First-principles data

At the DFT-HSE06 level, chalcopyrite CuGaTe2 shows a theoretical min. direct gap of 1.33 eV, a mass per unit volume of 5.83 g/cm³ and an E_hull (compound itself excluded from the hull) of -73 meV/atom. Experiment gives CuGaTe2 (I-42d) a band gap of 1.2 eV (chalcopyrite, 300 K) and a density of 5.99 g/cm³ (chalcopyrite).
At the r²SCAN+U level, Mo2P2O11 (Cm) shows a theoretical min. direct gap of 1.71 eV and a theoretical electronic band gap Eg with SOC included of 1.69 eV.
At the r²SCAN+U level, Li2TiO3 (Fddd) shows a formation enthalpy of -2.88 eV atom⁻¹. Experimentally, Li2TiO3 (A) has a formation enthalpy of -1670.7 kJ/mol (298 K).
At the DFT-r2SCAN level, SmY3O6 (Ia-3) shows a mass per unit volume of 5.58 g/cm³ and an E_hull (compound itself excluded from the hull) of 9 meV/atom.